Simulation summary

crystal  symmetry  case  functional  result
YbZnSn  P63mc  (11-20) surface, 9.2 Å film  r2SCAN  mean distance to the nearest neighbour 2.803 Å; distance between the film's outermost nuclei 7.205 Å; shortest distance between two atoms 2.711 Å
Mn2B  #140  (100) surface plane, 5.0 Å film  PBEsol  mean distance to the nearest neighbour 2.088 Å; distance between the film's outermost nuclei 4.116 Å; shortest distance between two atoms 2.035 Å
ZnSiO3  #160  (11-20) surface plane, 11.0 Å film  r2SCAN  mean distance to the nearest neighbour 1.748 Å; distance between the film's outermost nuclei 10.56 Å; shortest distance between two atoms 1.595 Å
MnRuCoSn  F-43m  (110) surface, 6.4 Å film  PBEsol  mean distance to the nearest neighbour 2.504 Å; distance between the film's outermost nuclei 4.835 Å; shortest distance between two atoms 2.423 Å
W2Mo3  #139  (110) surface plane, 6.7 Å film  r2SCAN  mean distance to the nearest neighbour 2.666 Å; distance between the film's outermost nuclei 4.341 Å; shortest distance between two atoms 2.653 Å
Cu2CrS4  #121  sheet, 3 layers  r2SCAN+rVV10  mean distance to the nearest neighbour 2.160 Å; height between the outermost atoms 12.54 Å; mean spacing of the layers 4.992 Å
AuAlS2  R-3m  (11-20) surface, 12.3 Å film  r2SCAN  mean distance to the nearest neighbour 2.308 Å; distance between the film's outermost nuclei 10.87 Å; shortest distance between two atoms 2.265 Å
ZrTeSe4  #12  sheet, 1 layer  HSE06+D3  mean distance to the nearest neighbour 2.709 Å; height between the outermost atoms 3.165 Å; lattice constant a 3.843 Å; lattice constant b 6.782 Å
ThTlTe2Br  P21/m  (010) surface, 4.4 Å film  r2SCAN  mean distance to the nearest neighbour 3.033 Å; distance between the film's outermost nuclei 3.440 Å; shortest distance between two atoms 2.805 Å
VSn2  #180  (0001) surface plane, 4.9 Å film  PBEsol  mean distance to the nearest neighbour 2.827 Å; distance between the film's outermost nuclei 2.707 Å; shortest distance between two atoms 2.827 Å
Rb2AuCl  #166  (10-10) surface plane, 6.8 Å film  HSE06  mean distance to the nearest neighbour 3.215 Å; distance between the film's outermost nuclei 6.932 Å; shortest distance between two atoms 3.034 Å
YWN3  Ama2  (010) surface, 14.5 Å film  HSE06  mean distance to the nearest neighbour 1.945 Å; distance between the film's outermost nuclei 12.80 Å; shortest distance between two atoms 1.789 Å